Computed values

beta-TaNO [P21/c], (110) surface, 3.5 Å film by DFT-LDA (remark: doubtful: it includes the strain energy of another functional's geometry) -> E_surf 1.77 J/m^2
trigonal La6RhCo2 (11-20) surface [P-31m, trigonal], 7.0 Å film by AM05 (remark: doubtful: it includes the strain energy of another functional's geometry) -> E_surf 1.04 J/m^2
Cs4CaF5 [I4/m], (001) surface, 4.5 Å film by DFT-LDA (remark: doubtful: it includes the strain energy of another functional's geometry) -> E_surf 0.37 J/m^2
TaSi [P213], (001) surface, 7.5 Å film by BEEF-vdW -> E_surf 2.37 J/m^2